Calculated properties

| crystal | symmetry | functional | elastic stiffness c44 [GPa] | VRH Poisson's ratio | polycrystalline longitudinal elastic wave velocity v$_l$ [km s⁻¹] | polycrystalline shear wave velocity [km s⁻¹] | Debye temperature derived from elastic moduli [K] |
|---|---|---|---|---|---|---|---|
| RbBiTe$_2$ | R$\bar{3}$m | PET-OMat-S (machine-learned potential) | 16.31 | 0.253 | 2.753 | 1.584 | 153.2 |
| BaGaPO | P3m1 | PET-MAD-S 1.6 (machine-learned potential) | 37.53 | 0.282 | 4.812 | 2.650 | 316.0 |